Computed values

PbSmInBr6 (space group P-31c)
functional: HSE06
remark: 4f levels left out
calculated band-gap energy (incl. SOC): 3.09 eV
calculated spin-orbit-corrected direct band-gap energy: 3.09 eV

Cu2ZnSnSeS3 (space group P1)
functional: GW (G₀W₀@r2SCAN)
calculated minimum direct band gap: 1.02 eV
calculated band-gap energy (incl. SOC): 1.02 eV
calculated spin-orbit-corrected direct band-gap energy: 1.02 eV

Nb4AlC3 MAX phase
functional: r2SCAN with spin–orbit coupling
remark: The undoped crystal's own electrons and holes change the coefficient by 10 μV/K or more up to 10²¹ per cm³ at 300 K, up to 10²¹ at 600 K and up to 10²¹ at 900 K, and the second set's often at heavier doping and lower temperature too. Those values, of which some even have their sign reversed, hang on the overlap, and on giving electrons and holes the same relaxation time. r2SCAN can close a real gap. HSE06 gives these bands no gap
S_c (undoped, 300 K): -22 μV K⁻¹
S_c (undoped, 600 K): -39 μV K⁻¹
S_c (undoped, 900 K): -53 μV K⁻¹

tetragonal intermetallic Mg2AgAu3 (space group P4/mmm, no. 123)
functional: r²SCAN
electric field gradient V_zz at Ag: 0.08 ×10²¹ V/m²
silver electric field gradient (EFG) asymmetry parameter: 0.00

monoclinic scandium indium chromium chloride (ScInCrCl6) (space group C2, no. 5)
functional: r2SCAN with spin–orbit coupling
μ_orb of Cr (spins ∥ b): -0.008 μ_B

KAgHg2Cl8 (space group P-1)
functional: r2SCAN+rVV10
electric field gradient V_zz at Hg: -53.7 ×10²¹ V/m²
mercury electric field gradient (EFG) asymmetry parameter: 0.04
abs(C_Q) for Hg: 502 MHz
position of the highest-frequency peak in the mercury NQR spectrum: 251 MHz

monoclinic PtAuSbO6 (space group C2/c, no. 15)
functional: r²SCAN
splitting of the top two valence bands: 0.00 eV

orthorhombic intermetallic Ni6PdPt5 (space group Immm, no. 71)
functional: r2SCAN with spin–orbit coupling
μ_orb of Pd (spins ∥ b): 0.004 μ_B
m_L(Pd) with spins along the a direction: 0.026 μ_B

cubic Hg3S2F2 (space group I213, no. 199)
functional: r²SCAN
single-axis rms displacement u_rms (Hg, 298 K): 0.169 angstrom
single-axis rms displacement u_rms (S, 298 K): 0.132 angstrom
single-axis rms displacement u_rms (F, 298 K): 0.185 angstrom

Ba2BiSbO6(01-12) (R-3)/SrTiO3(100) (Pm-3m)
functional: r2SCAN+rVV10 with HSE06 band edges
E_v(Ba2BiSbO6) - E_v(SrTiO3): 1.07 eV
E_c(Ba2BiSbO6) - E_c(SrTiO3): 0.33 eV

Na2CaZrSi2O7F2 (space group P21/c), N on O's site, site 4e at 0.13 0.65 0.84, in the growth that favours it most
functional: r2SCAN with HSE06 band edges
defect formation energy E^f for a mid-gap Fermi level: 1.55 eV

TiMnCo (space group Imma)
functional: r2SCAN with spin–orbit coupling
magnetocrystalline anisotropy constant: 0.28 MJ/m³
MAE: 0.035 meV per magnetic atom
anisotropy field B_a: 0.80 T
hardness parameter κ: 0.68
upper limit of the energy product: 152 kJ/m³

rhombohedral intermetallic CaPd2Sn (space group R-3m, no. 166)
functional: r²SCAN
visible light transmittance of a 10 nm film: 51 %

4H-SiC (space group P63mc), V on Si's site, site 2a at 0 0 0
functional: DD-RSH-CAM
remark: this method failed its lab check on such levels
donor level (0/+1) above E_v: 0.97 eV
donor level (0/+1) below E_c: 2.39 eV
acceptor level (−1/0) above E_v: 1.80 eV
acceptor level (−1/0) below E_c: 1.56 eV
measured: SiC (4H, P63mc): defect level above the valence band 1.4 eV (for V, donor), defect level below the conduction band 1.73 eV (single crystal, for V, donor, V4+/V5+, Si site, optical energy, optical admittance spectroscopy), defect level below the conduction band 0.9 eV (for V, acceptor, V1/V2 centre, DLTS), defect level below the conduction band 0.97 eV (for V, acceptor, substitutional isolated vanadium)

hexagonal Hf2N2Se (space group P63/mmc, no. 194)
functional: HSE06 with spin–orbit coupling
intrinsic S at 600 K: -233 μV K⁻¹
intrinsic S at 900 K: -192 μV K⁻¹

Cu2Al2Te3S (space group C2)
functional: r2SCAN and r2SCAN+rVV10
remark: signs depend on the cell's orientation
electronic contribution to the electro-optic coefficient r12: 0.30 pm/V

Ta6FeGa2 (space group P-62m)
functional: r2SCAN with spin–orbit coupling
magnetocrystalline anisotropy constant: -0.093 MJ/m³
MAE: -0.086 meV per magnetic atom

interface of GaAs with In0.4375Al0.5Ga0.0625P, coherently strained to (001)-oriented GaAs
functional: HSE06 with spin–orbit coupling
E_c(In0.4375Al0.5Ga0.0625P) - E_c(GaAs): 0.173 eV

tetragonal magnesium orthotitanate, aluminum atom occupying a titanium lattice site, defect formation energy minimized over growth conditions
functional: r2SCAN with HSE06 band edges
defect formation energy E^f for a mid-gap Fermi level: 0.65 eV

orthorhombic intermetallic La2Co3 (space group Fdd2, no. 43)
functional: r2SCAN with spin–orbit coupling
orbital magnetic moment of lanthanum with spins along c: -0.014 μ_B
μ_orb of La (spins ∥ b): -0.020 μ_B

orthorhombic barium lanthanum manganese selenide (Ba2LaMnSe5) (space group Cmc21, no. 36)
functional: r2SCAN+rVV10
u_rms(Mn) along a at 298 K: 0.106 angstrom
root-mean-square displacement of manganese atoms along b at 298 K: 0.138 angstrom
298 K rms displacement ⟨u_c²⟩^(1/2) of manganese atoms: 0.134 angstrom
u_rms(Se) along a at 298 K: 0.107 angstrom
root-mean-square displacement of selenium atoms along b at 298 K: 0.135 angstrom
298 K rms displacement ⟨u_c²⟩^(1/2) of selenium atoms: 0.125 angstrom

cubic silver vanadium telluride (Ag3VTe4) (space group P-43m, no. 215)
functional: r²SCAN
remark: signs depend on the cell's orientation
NLO coefficient d14: -1.47 pm/V

orthorhombic intermetallic CaAuGa (space group Pnma, no. 62)
functional: r²SCAN
electric field gradient V_zz at Au: 19.3 ×10²¹ V/m²
gold electric field gradient (EFG) asymmetry parameter: 0.43

orthorhombic germanium selenide, germanium monovacancy, defect formation energy minimized over growth conditions
functional: r2SCAN+rVV10 with HSE06 band edges
defect formation energy of the +2 charge state for E_F at the valence band edge: 1.77 eV
defect formation energy of the +1 charge state for E_F at the valence band edge: 2.18 eV
defect formation energy of the -1 charge state for E_F at the valence band edge: 1.64 eV
defect formation energy of the -2 charge state for E_F at the valence band edge: 1.81 eV

tetragonal lanthanum chromium iron phosphide (LaCrFeP2) (space group I-4m2, no. 119)
functional: r2SCAN with spin–orbit coupling
orbital magnetic moment of chromium with spins along c: 0.000 μ_B
orbital magnetic moment of iron with spins along c: 0.050 μ_B
m_L(Cr) with spins along the a direction: 0.006 μ_B
m_L(Fe) with spins along the a direction: 0.051 μ_B

tetragonal Sr3BN3 (space group P4/mmm, no. 123)
functional: HSE06 with spin–orbit coupling
intrinsic conductivity per unit relaxation time (σ/τ) at T = 600 K: 1.9e-05 ×10¹⁸ per Ω m s

rhombohedral barium strontium platinum germanide (BaSrPtGe) (space group R3m, no. 160)
functional: r2SCAN+rVV10
electric field gradient V_zz at Pt: 32.1 ×10²¹ V/m²
platinum electric field gradient (EFG) asymmetry parameter: 0.00

MgSe(100) (Fm-3m)/PtAs2(100) (Pa-3)
functional: r2SCAN+rVV10 with HSE06 band edges
E_v(MgSe) - E_v(PtAs2): -1.17 eV
E_c(MgSe) - E_c(PtAs2): 0.73 eV

monoclinic europium iron chloride (EuFe2Cl8) (space group P2/c, no. 13)
functional: r2SCAN+U+rVV10 shifted to the HSE06 gap
direct-transition absorption coefficient α(589 nm): 5.9 per μm

hexagonal intermetallic CaIr2Ga9 (space group P6/mmm, no. 191)
functional: r²SCAN
electric field gradient V_zz at Ir: 4.61 ×10²¹ V/m²
iridium electric field gradient (EFG) asymmetry parameter: 0.00

orthorhombic calcium copper phosphide (CaCuP2) (space group Cmcm, no. 63)
functional: r²SCAN
visible light transmittance of a 10 nm film: 44 %

orthorhombic barium hafnium fluoride (Ba3HfF10) (space group Cmcm, no. 63), barium-on-hafnium antisite, defect formation energy minimized over growth conditions
functional: r2SCAN with HSE06 band edges
defect formation energy E^f for a mid-gap Fermi level: -1.14 eV